DFT results

Formula; Symmetry; Functional; Remark; Bulk elastic modulus [GPa]
BaIrRh2In4; R-3m; PBEsol; -; 77
NiHgC6N6; Fm-3m; SG4; -; 48
MnAl2PbO6; R3; HSE06; not the ground state; 177
Ti4ReCo; Cmmm; PBEsol; -; 168
YRh2GaPb; P4/nmm; PBEsol; -; 119
Sc5Hf3O8; R-3m; SevenNet-l3i5 (machine-learned potential); -; 164
Cu5Zn4In; P4/mmm; PBEsol; -; 125
TiTaW3; Fmm2; MACE-MPA-0 (machine-learned potential); -; 246
In3Al2P3As2; Cm; PET-OMat-S (machine-learned potential); -; 62
Ta4NbV3Fe4; P2/m; PET-OMat-S (machine-learned potential); -; 191
C6H6Se4; P21; rVV10; -; 13
Nb3Al2Mo4; P-3m1; r2SCAN; -; 191
Nb6MnTl; Pm-3; HSE06; -; 192
WIr2Ga; P4/mmm; MACE-MPA-0 (machine-learned potential); -; 285
CaBePH; P3m1; SevenNet-0 (machine-learned potential); -; 70
MgSn4Se5; I4/m; PBEsol; -; 53